compound & symmetry & functional & B$_0$ [GPa] \\
\hline
Fe$_9$Zn$_2$Cd & #65 & PET-OMat-S (machine-learned potential) & 171 \\
Mg4LaGa3 & P4/mmm & PET-MAD-S 1.6 (machine-learned potential) & 52 \\
Al3N2P & I-4m2 & N12 & 155 \\
TiAs$_2$O$_6$H$_2$ & #147 & HSE06+D3(BJ) & 36 \\
Zr$_4$AgSnC$_2$ & #187 & DFT (PBEsol) & 132 \\
WIr$_3$ & #221 & DFT (r2SCAN) & 377 \\
Cu$_2$TlInSe$_4$ & #82 & DFT (PBEsol) & 59 \\
TaRhIr2 & P4/mmm & PET-OMAD-S (machine-learned potential) & 297 \\
MoGeAs & #129 & MACE-MPA-0 (machine-learned potential) & 198 \\
ZrTi$_2$Ag & #123 & EAM (force field) & 100 \\
TiNiSi$_4$ & #166 & DFT (PBEsol) & 142 \\
Co$_4$CuAgAl$_2$ & #65 & EAM (force field) & 115 \\
VCrTi$_2$Ta$_2$C$_6$ & #5 & PET-OMat-S (machine-learned potential) & 266 \\
Nb$_2$VMo & #216 & DFT (r2SCAN) & 201 \\
Zr2NbMo5 & C2/m & MACE-MPA-0 (machine-learned potential) & 204 \\
Ti$_2$NiAl$_3$ & #166 & hybrid DFT (HSE06) & 139 \\
MgCdCu4O6 & Pmm2 & hybrid DFT (HSE06) & 94 \\
half-Heusler LiCdAs & F-43m & DFT (PBEsol) & 53 \\
Rb2SrMgSb2 & P-4m2 & DFT (PBEsol) & 20 \\
TiFe$_4$Au & #216 & EAM (force field) & 191 \\
ZrTiAg & #123 & SevenNet-l3i5 (machine-learned potential) & 111 \\
Ca$_3$ZnAg$_2$ & #123 & PET-MAD-S 1.6 (machine-learned potential) & 41 \\
HfTiC$_2$ & #59 & DFT (PBEsol) & 254 \\
In$_3$Y$_2$SbTe$_6$ & #8 & PET-OMAD-S (machine-learned potential) & 28 \\
SrN3Br & P21/m & DFT (PBEsol) & 42 \\
Re$_2$As$_3$P$_5$ & #1 & GAM & 137 \\
TiVMo$_6$ & #123 & PET-MAD-S 1.6 (machine-learned potential) & 177 \\
Na$_2$Li$_2$ZrO$_4$ & #12 & MACE-MPA-0 (machine-learned potential) & 61 \\
Mg2SiTe4 & I-42m & GAM & 22 \\
Ta$_2$Pd & #129 & EAM (force field) & 176 \\
Ni$_4$In$_5$Sn$_3$ & #215 & DFT-LDA & 105 \\
Ca$_2$Rh & #140 & PET-OMat-S (machine-learned potential) & 43 \\